{"formula": "C16 Ru1 Si15(11-20) surface", "sg": "P3m1, #156", "xc": "r²SCAN", "surface formation energy [J m-2]": 2.7}
{"formula": "Bi2 S1 Se2", "sg": "Pnma, #62", "xc": "HSE", "calculated E_g [eV]": 1.6}